DFT results

| Compound | Space group | Method | Remark | Formation energy per atom [eV per atom] |
|---|---|---|---|---|
| niobium iron antimonide half-Heusler | - | DFT-PBEsol | - | -0.42 |
| CoFe4 | Fmmm | DFT (LDA) | doubtful: it includes the strain energy of another functional's geometry | 0.04 |
| TaTi2NbSi8 | Amm2 | DFT-PBE | - | -0.44 |
| PbSi3 | Fmm2 | PET-MAD-S 1.6 (machine-learned potential) | - | 0.36 |
| GeSSe | C2 | revPBE+D3 | doubtful: it includes the strain energy of another functional's geometry | -0.21 |
| ordered Sn0.1Si0.4Ge0.5 | I-4m2 | DFT-PBE | - | 0.06 |
| ordered GaAs0.5Sb0.5 | Pmn2_1 | DFT-PBEsol | - | -0.20 |
| Sn2Ag3Pd3 | Pmm2 | DFT-PBEsol | doubtful: it includes the strain energy of another functional's geometry | -0.18 |
| CaTbMn2O6 | Pmn21 | PBE+U | - | -2.79 |
| Na2H2SbCl | Pm | PW91 | doubtful: it includes the strain energy of another functional's geometry | -0.54 |
| NiRu3 | P-6m2 | DFT-PBEsol | - | 0.07 |
| Ga2InYO6 | R3 | WC | doubtful: it includes the strain energy of another functional's geometry | -2.22 |
| WMn3P2As2 | Pm | PET-OMat-S (machine-learned potential) | - | -0.35 |
| GaAlN2 | R3m | DFT-r2SCAN | doubtful: it includes the strain energy of another functional's geometry | -1.08 |
| Ti2W2Se7Te | P3m1 | vdW-DF-C09 | doubtful: it includes the strain energy of another functional's geometry | -0.71 |
| Cu3CdS4 | Amm2 | PW91 | - | -0.16 |